Simulation summary

CHCH2OH on Ru(0001) | rev-vdW-DF2 | sum of net atomic Bader charges over the adsorbate -0.41 e | adsorption-induced work function change at a coverage of one adsorbate per 1.02 nm² -0.65 eV | highest harmonic wavenumber of the adsorbate 3492 cm-1
NH2 adsorbed on CO-precovered Mo(110) with 12.5 CO per nm², 1.12 nm² cell | rev-vdW-DF2 | sum of net atomic Bader charges over the adsorbate -0.36 e | work function shift upon adsorption 0.15 eV | highest harmonic wavenumber of the adsorbate 3310 cm-1